Simulation summary

1. atomic C on the Si/Ti-terminated C54-TiSi2(131) surface, a < b < c setting, C coverage 1.4 nm⁻², lowest-energy site: rev-vdW-DF2 lowest of the three C normal-mode frequencies in a rigid host 275 1/cm, C local vibrational mode (LVM) frequency, middle of three, host frozen 342 1/cm, C vibrational frequency (highest of three modes, frozen lattice) 869 1/cm
2. HfN (Fm-3m), Sb migration by the vacancy mechanism, on N's site, paired with a vacancy of N, rich limits set by the pure elements or spontaneous vacancies, ignoring other compounds: PBEsol on r2SCAN geometries (remark: the same calculation in r2SCAN missed its lab check; diffusion in real samples may be far faster) diffusion activation energy at the equilibrium vacancy concentration under Hf-rich conditions 2.96 eV, diffusion activation energy at the equilibrium vacancy concentration under N-rich conditions 4.85 eV
3. adsorbate-free Cu(111), one impact of a neutral 5 eV O atom, normal incidence, impact parameters 0.71 Å and 1.90 Å to two topmost Cu atoms, T = 0 K, at maximum force on the projectile: r2SCAN molecular dynamics (remark: the total energy wasn't well conserved; one trajectory, not a mean) projectile kinetic energy 2.77 eV
4. an NbOI2-type monolayer of NbOCl2, at -1% biaxial strain, uniform polarization reversal at fixed lattice: DFT-r2SCAN (remark: not checked against measurements) energy barrier for polarization switching 11.09 meV per 8-atom cell
5. cyclo[C(CH3)CH2CH2CH2CH] on the Al-terminated D0₂₃-ZrAl3 (110) facet: detailed balance with unit sticking on optB88-vdW//rev-vdW-DF2 (remark: the same calculation in rev-vdW-DF2 missed its lab check on binding energies) log₁₀ of the desorption rate coefficient in s⁻¹ at 200 °C 7.9, log₁₀ of the desorption rate coefficient in s⁻¹ at 300 °C 9.6, log₁₀ of the desorption rate coefficient in s⁻¹ at 400 °C 10.8
6. amorphous ternary oxide containing indium and gallium in a mole ratio of 2 to 1, O atom (bonded to 1 In and 2 Ga; 3.15 Å from the defect) at an O vacancy (charge +2; the missing O was bonded to 3 Ga; nearest metals Ga at 2.2 Å, Ga at 2.5 Å, Ga at 2.6 Å, Ga at 2.8 Å and Ga at 3.1 Å): DFT-r2SCAN (remark: such values missed their lab check; a learned potential made the glass; the structure isn't a minimum in HSE06) electric quadrupole coupling constant C_Q of the O-17 nucleus 4.39 MHz, quadrupole asymmetry parameter η 0.48
7. outdiffusion of atomic chlorine at the aluminum/rhodium-terminated RhAl(110) surface, Cl coverage 1.3 nm⁻², outward, lowest-energy site at 2.15–4.3 Å depth → lowest-energy surface site: BEEF-vdW on rescaled rev-vdW-DF2 geometries (remark: not checked against measurements; the saddle leads to a state with a displaced host atom; not the effective barrier, as the route passes a lower minimum that would trap the atom) energy of the saddle point relative to the starting site, without zero-point energy 0.01 eV
8. amorphous ternary oxide containing indium and gallium in a mole ratio of 1 to 5, Ga atom (bonded to 4 O; 3.91 Å from the defect) at interstitial H (charge +1; as a hydroxyl; nearest metals Ga at 2.2 Å, Ga at 2.5 Å, In at 2.6 Å, Ga at 2.8 Å and Ga at 3.0 Å): HSE06 on r2SCAN geometries (remark: such values missed their lab check; a learned potential made the glass) ⁷¹Ga quadrupolar coupling constant C_Q -23.1 MHz
9. (100) surface of δ-ZnCl2, reaction Zn* + 2 Cl* + 2 SMe2(g) → Zn vacancy + ZnCl2(SMe2)2(g) at a top Zn atom (originally bonded to 4 Cl), surface area of 1.82 nm² per cell: RPBE//r2SCAN+rVV10 (remark: not checked against measurements) ΔE_overall per atom removed 0.37 eV
10. initially bare, fully dehydroxylated (siloxane-bridged) α-quartz SiO2(0001) after loss of 2.8 O/nm² and uptake of 2 Cl per O lost, surface area of 1.44 nm² per cell: RPBE//r2SCAN+rVV10 (remark: a rebuilt layer, which a real surface needn't reach) ΔE_vac vs. the unmodified surface (referenced to the potential deep in the slab) 0.06 eV
11. InP, Ti substituting for In (Ti_In), total magnetic moment 0 μB for q = +1 and 1 μB for q = 0: DFT-r2SCAN (remark: such values missed their lab check) emission linewidth at 0 K for electron capture by the +1 charge state 0.14 eV, emission FWHM at 0 K for hole capture in charge state 0 0.15 eV
12. Pca2_1 ZrO2 (001) slab in vacuum (6 cation layers), c-axis polarization, (1×2) surface cell, passivated with 2 OH⁻ at the positive polar face and 2 H⁺ at the negative polar face, 1 Nb on Zr sites plus 1 N on O sites in a 53 Å² cell, dopants in the top cation layer at the negative polar face: r2SCAN on r2SCAN+rVV10 geometries (remark: not checked against measurements) E_sol(Nb), monoclinic NbON consumed, monoclinic ZrO2 released -0.774 eV per Nb
13. AlN, B–B complex (B_Al–B_Al), charge -1, spin 1/2, about C1 symmetry, nucleus: Al with 4 N at 1.88 to 1.93 Å, 2.47 Å from the atom with the most spin: PBEsol on HSE06 geometries (remark: this charge is never the stable one; the isotropic part lacks core polarization) isotropic component of the aluminum-27 hyperfine interaction -1.64 MHz, axial part b of the aluminum-27 hyperfine interaction (A∥ = A_iso + 2b) 5.66 MHz
14. amorphous InGaZnO4, O atom (bonded to 2 Ga and 1 Zn; 3.84 Å from the defect) at an O vacancy with one H 3.5 Å away (charge -1; as H on metal; the missing O was bonded to 3 In and 1 Ga; the metals nearest to the vacant site are In at 1.6 Å, In at 1.8 Å, In at 2.2 Å, Zn at 3.5 Å and Ga at 3.6 Å): LAK on r2SCAN geometries (remark: such values missed their lab check; a learned potential made the glass; metals trap two of the electrons, and in HSE06 such forms are almost never as stable as charge +1) electric quadrupole coupling constant C_Q of the O-17 nucleus 5.60 MHz
15. reaction Ta((CH3)3CN)(N(CH3)2)2N* + H* → Ta((CH3)3CN)(N(CH3)2)N* + HN(CH3)2* on N-terminated ε-TaN(10-11): rev-vdW-DF2 length of the breaking Ta-N bond in the transition state 3.36 Å, N-H separation at the saddle point for the nascent bond 1.37 Å, imaginary frequency of the transition state (magnitude, rigid slab) 1068 1/cm, net QTAIM charge on the adsorbate in the transition state -1.22 e, change in forward activation energy on including zero-point energy 0.00 eV
16. the aqueous oxidation of the Si-Si bond of SiH(SiH3)(OH)-SiH3 (a cluster model of silicon) by H2O2 with NH3, 3 further explicit waters, etchant at 1 mol/L, its parts already together, multistep oxidation: PBE0-D3(BJ)/SMD//B3LYP-D4 (remark: this method missed its lab check) Δ‡G at 25 °C (greatest increase from the reactants or any preceding local minimum) 42.9 kJ mol⁻¹, log10(k_Eyring/s⁻¹) per bond at 25 °C with 1 mol/L pre-associated etchant 5.3
17. reaction intermediate of Ti(CH3)Cl3 + Zn(C2H5)2 → Ti(C2H5)Cl3 + Zn(C2H5)(CH3) (ligand exchange, gas phase), singlet, whose only reacting bonds are the old Ti-C and the new Ti-C, off the path: ωB97X-D3(BJ) Zn–C distance (bond formed in the reaction) 4.56 Å, Mayer bond index of the Zn-C bond that the reaction creates 0.00
18. amorphous In-Zn oxide (In:Zn = 1:3), 11 O atoms (those within 4 Å of the defect) at interstitial H (charge -1; as H on metal; nearest metals In at 1.8 Å, Zn at 2.5 Å, Zn at 2.6 Å, Zn at 2.7 Å and Zn at 3.2 Å): DFT-r2SCAN (remark: not checked against measurements; a learned potential made the glass; usually not the lowest form at this charge; without the cell's charged background, about 0.2 eV higher per unit of positive charge) mean O 1s ΔBE (initial state, same atoms, defective minus defect-free) -0.14 eV
19. amorphous ternary oxide containing indium and zinc in a mole ratio of 1 to 5, 17 O atoms (those within 4 Å of the defect) at an O vacancy holding two H (charge 0; as two H on metals; the missing O was bonded to 2 In and 2 Zn; nearest metals Zn at 2.1 Å, Zn at 2.1 Å, In at 2.2 Å, In at 2.8 Å and Zn at 3.2 Å): DFT-r2SCAN (remark: not checked against measurements; a learned potential made the glass) mean O 1s ΔBE (initial state, same atoms, defective minus defect-free) -0.05 eV
20. PtH(CH3)(CO)2 + SiH4 → PtH2(CO)2 + SiH3CH3 (gas-phase ligand exchange): ωB97X-D3(BJ) Pt-H distance (new bond, first product) 1.60 Å, Pt–H Mayer bond order in the first product (new bond) 0.85, Hirshfeld partial charge on the Pt atom of the first product 0.11 e, Si–C internuclear separation for the new bond in the second-listed product 1.87 Å, Mayer's bond order for the new silicon-carbon bond in the second-listed product 1.10, charge on the silicon centre in the second product by Hirshfeld partitioning 0.31 e
21. Ta2C (P-3m1), N trapped at a vacancy of C, N next to 6 Ta: DFT-r2SCAN smallest ħω of the three localized N modes in a rigid host lattice 63 meV, second-lowest of the three local vibrational mode energies of N (host atoms fixed) 67 meV, highest N vibrational frequency ħω in the rigid-lattice approximation 67 meV
22. Au atom inserted into amorphous TiB2, starting positions at the largest voids, after relaxation, mean over sites: PBEsol on r2SCAN geometries (remark: the same calculation in r2SCAN missed its lab check; a learned potential made the glass; the glass settled further at some sites; some hops end in hardly any well; single hops understate the barrier to diffusion) lowest single-hop migration barrier 2.55 eV, saddle-point solution energy of the lowest-barrier hop vs. bulk Au 3.19 eV
23. NNb2 (P-31m), vacancy-mediated Mn diffusion, occupying the Nb lattice site, associated with a missing Nb atom: DFT-r2SCAN (remark: not checked against measurements) vacancy–solute binding energy, positive for attraction 0.15 eV
24. bare (10-10) face of GaN, surface Ga atom (bonded to 3 N, and to Cl of the adsorbate; level with the adsorbate-free surface's top heavy atom) beside reacted HCl (split into Cl (on Ga) and H (on N)), adsorbed at a surface density of 1.01 × 10¹⁴ per cm²: HSE06 ΔSCF on r2SCAN+rVV10 geometries (remark: its lab check passed, but had no case like this; its calibration, in a metal, may not carry over; other products may be lower) Ga 2p3/2 core ionization energy (relative to the vacuum level of the surface with no adsorbate, calibrated using one experimental peak) 1122.13 eV
25. reaction Ni(tmeda)Cl2* → NiCl2* + tmeda* on Al-terminated NiAl(100), tmeda: tetramethylethylenediamine: RPBE//rev-vdW-DF2 (remark: this method puts whole depositions too far uphill; may be bound too weakly, as this method favours another spin) reaction energy at infinite separation of the adsorbed species -0.03 eV
26. otherwise H-passivated Ge(001)-2×1 surface, reaction SiH2CH3* + H* → SiH2* + CH4(g) (elimination from an adsorbed fragment; the group's CH3 leaves with the other site's H) at neighbouring atoms of two dimers in one row (Ge-SiH2CH3 and Ge-H), A = 2.56 nm² per surface cell: transition-state theory on RPBE//r2SCAN+rVV10 (remark: not checked against measurements; a lower path may exist; a spin crossing wasn't calculated; a state with two lone dangling bonds may have a lower, spin-polarized form) log10 k (k in s⁻¹) at 300 °C -9.0, log10 k (k in s⁻¹) at 400 °C -5.8, log10 k (k in s⁻¹) at 500 °C -3.5
27. shorted capacitor of tetragonal (P4mm) BaTiO3 (001) on SrO-ended SrRuO3(001) and under TiN(001), 17 cation planes thick, ending in TiO2, cubic perovskite SrRuO3 and rock-salt TiN strained to fit the film, abrupt single-domain model, polarized away from the top interface: LDA on r2SCAN+rVV10 geometries (remark: not checked against measurements; the top electrode is strained by up to 6.1%; sensitive to the k-mesh; sensitive to spin; a band edge is near the Fermi level in r2SCAN+rVV10, so carriers may spill into the film) electric field across the film thickness (negative when opposing the polarisation) -0.2 MV/cm
28. Al3Ni2 (P-3m1), vacancy-mediated Cr diffusion, occupying the Ni lattice site, associated with a missing Ni atom: DFT-r2SCAN net Bader charge of the Cr atom in the transition state -0.05 e, local magnetic moment on Cr in the transition state 2.78 μ_B, relaxation volume ΔV_rel at the transition state 7.2 Å³, shortest Cr–Al separation in the transition-state geometry 2.53 Å, shortest Cr–Ni separation in the transition-state geometry 2.66 Å
29. reaction of SiHI(CH3)2 with HI to form SiHI2CH3 and CH4 in the gas phase: PBE0-D3(BJ)//ωB97X-D3(BJ) enthalpy change of the reaction at 298 K -79.5 kJ mol⁻¹
30. In-Ga-Zn oxide (amorphous, 2:1:3 metal atomic ratio), O atom (neighbours Zn at 1.94 Å (which has 5 O), Zn at 2.01 Å (4 O), In at 2.21 Å (6 O), In at 2.21 Å (5 O); 3.73 Å from the defect) at an O vacancy (charge 0; the missing O was bonded to 1 Ga and 3 Zn; nearest metals Ga at 1.6 Å, Zn at 1.7 Å, Zn at 1.9 Å, Zn at 2.4 Å and Zn at 3.4 Å), 1 eV broadening, energies calibrated against the measured ZnO peak: LAK with a full core hole on r2SCAN geometries (remark: not checked against measurements; a learned potential made the glass) O K-edge XAS peak cross-section (1st of 3 peaks) 0.87 Mb, O K-edge absorption cross section at the 2nd of 3 peaks 0.94 Mb, O K-edge XAS peak height (absolute cross section, 3rd of 3 peaks) 0.38 Mb
31. 4H-SiC (P63mc), Cl on C's site next to Ga on Si's site, 4H polytype, charge +2, on the C site with 4 Si at 1.89 Å and the Si site with 4 C at 1.89 to 1.90 Å, atom: Ga with 3 C at 1.93 Å and 1 Cl at 2.37 Å, part of the defect: DFT-r2SCAN ground-state q_Bader(Ga) 1.25 e
32. Fe (Im-3m), Cl interstitial (Cl_i), ferromagnetic, energetically preferred site, Cl with 6 Fe neighbors: RPBE (remark: rough, from a coarse k-mesh) Ω_rel 26.4 Å³